Computed values

| Compound | Case | Functional | Remark | C_Q(¹⁷O) [MHz] |
|---|---|---|---|---|
| amorphous indium gallium zinc oxide with an atomic ratio of In:Ga:Zn = 3:1:1 | O atom (bonded to 3 In; 3.13 Å from the defect) at an O vacancy (charge +2; the missing O was bonded to 3 In; nearest metals In at 2.2 Å, In at 2.5 Å, In at 3.1 Å, Ga at 3.5 Å and In at 3.5 Å) | HSE06 on r2SCAN geometries | such values missed their lab check; a learned potential made the glass | 3.12 |
| amorphous indium gallium zinc oxide with an atomic ratio of In:Ga:Zn = 2:3:1 | O atom (bonded to 3 Ga; to 1 In and 3 Ga without the defect; 2.92 Å from the defect) at an O vacancy (charge +2; the missing O was bonded to 2 In and 1 Ga; nearest metals In at 2.1 Å, In at 2.4 Å, Ga at 2.8 Å, Ga at 3.1 Å and Zn at 3.3 Å) | HSE06 on r2SCAN geometries | such values missed their lab check; a learned potential made the glass; includes a lasting rearrangement of the glass | 4.61 |